compound & symmetry & functional & ΔHf [eV per atom] \\
\hline
hexagonal Lu₅Sn₃ & P6₃/mcm & vdW-DF3-opt2 & -0.67 \\